Calculations on a surface Ti atom (bonded to 3 O and 3 N, and to C of the adsorbate; 0.9 Å below the adsorbate-free surface's top heavy atom) beside intact adsorbed CF2 on O-terminated TiN(111) (1 ML of O on the sites of the next N layer, with H on one third of the O atoms) (surface coverage 1.08 nm⁻²) with PBEsol ΔSCF on r²SCAN+rVV10 geometries (remark: its lab check passed, but had no case like this; an idealized termination; at best metastable, as a reacted form is lower) yield a Ti 2p3/2 core-level shift with respect to the substrate line of 0.20 eV.
With r²SCAN, we obtain for polar Pca2₁ ZrO2 with cation-site fractions of 6.25% Sr and 12.5% Nb (unstressed, one Zr26Nb4Sr2O64 SQS, +P to −P along the lowest unconstrained path located, 32 f.u. switched) (remark: not checked against measurements) an activation barrier for ferroelectric switching of 11.5 meV per formula unit.
Calculations on the reaction Si-O + CH3OH → Si-OCH3 + H-O of one molecule with one Si-O bond in La2Si2O7 in the amorphous state (for cleavage of one typical Si–O bond of length 1.64 Å, Si center bound to 4 O, departing O bound to 1 Si and 2 La, angles at O of 86° and 165° to the bond) with r²SCAN+rVV10 (remark: a learned potential made the glass) yield a calculated zone-center band gap of the bare supercell before adding the molecule of 4.59 eV.
With r²SCAN, we obtain for a Ga atom (bonded to 4 O; to 5 O without the defect; 2.33 Å from the defect) at an O vacancy with two H 3.5 and 4.1 Å away (charge 0; as two H on metals; the missing O was bonded to 1 In and 2 Ga; the metals nearest to the vacant site are Ga at 2.0 Å, In at 2.0 Å, Ga at 2.3 Å, In at 3.0 Å and In at 3.5 Å) in amorphous InGaO_x (In/Ga = 1/2) (remark: such values missed their lab check; a learned potential made the glass) a C_Q (e²qQ/h) of ⁷¹Ga of 27.3 MHz and a quadrupole asymmetry parameter η of 0.34.
Calculations on the reaction Rh(CH2CHCHCH2)(Cp)* → Rh(cyclo[CCHCHCHCH])(CH2CHCHCH2)* + H* on Rh(111) precovered with 5.7 NH per nm² (slab cell with a surface area of 1.57 nm²) with optB88-vdW//rev-vdW-DF2 (remark: the same calculation in rev-vdW-DF2 missed its lab check on clean surfaces' barriers) yield an apparent activation energy relative to the gas-phase reactant of -0.52 eV and a change in transition-state energy from the clean surface, with both energies relative to the gas of 1.70 eV.
With r²SCAN, we obtain for an O atom (bonded to 1 In and 3 Zn at 1.98 to 2.09 Å) in amorphous In-Ga-Zn oxide (In:Ga:Zn = 1:3:6) (defect-free, quenched sample 8) (remark: such values missed their lab check; a learned potential made the glass) a ¹⁷O quadrupolar coupling constant C_Q of 1.32 MHz and a quadrupole asymmetry parameter η of 0.21.
With r²SCAN, we obtain for vanadium substituting for Si next to a Si vacancy defect in 4H-SiC (hk configuration on Si sites, total magnetic moment 1 μ_B for q = -2 and 0 μ_B for q = -3) (remark: the spin is unsure; may be a broken-symmetry spin state) a configuration-coordinate difference ΔQ between the q = -2 and q = -3 equilibrium geometries of 1.05 amu^½ Å and a largest single-atom relaxation between charge states -2 and -3 of 0.11 Å.
Calculations on WPt2 (Immm) with PBEsol + Boltzmann transport (remark: the same calculation in r2SCAN missed its lab check) yield an electron-phonon resistivity at 295 K along [100] of 7.66 uOhm cm, an electron-phonon resistivity at 295 K along [010] of 17.3 uOhm cm, a phonon-limited electrical resistivity along c at 295 K of 30.6 uOhm cm and a directionally averaged electron-phonon resistivity at 295 K of 13.6 uOhm cm.
Calculations on Pt(111) with adsorbed CHCHCHCHCHCH with rev-vdW-DF2 yield a net Bader charge of the adsorbate of -0.01 e, a ΔΦ upon adsorption (1 adsorbate per 1.29 nm²) of -1.14 eV and a highest harmonic wavenumber of the adsorbate of 3049 cm⁻¹.
Calculations on the removal of one surface atom as SnBr4(g) on initially bare rutile SnO2(110), after adsorbing 3.1 HBr per nm² (1.29 nm² cell) with r²SCAN+rVV10 (remark: not checked against measurements; an upper bound; sensitive to the slab's thickness) yield a ΔE_removal at the most favorable site found, with any ligands drawn from the surface of 7.86 eV.
With HSE06, we obtain for a Ga vacancy near the interface of pseudomorphic Al0.25Ga0.75N on GaN(0001) (6.1 Å into the Al0.25Ga0.75N from interface 2, the N face, (000-1), of GaN against Al0.25Ga0.75N, at a site bonded to 4 N) (remark: one site in one model; the defect moves or rebonds away from this site; this method missed its lab check) an isotropic N-14 hyperfine coupling constant of the atom with the largest spin density, charge state +4 of 30.6 MHz.
Calculations on Au substituting for B in BN (F-43m) with HSE06 yield an emission FWHM at 300 K for electron capture in charge state 0 of 0.55 eV.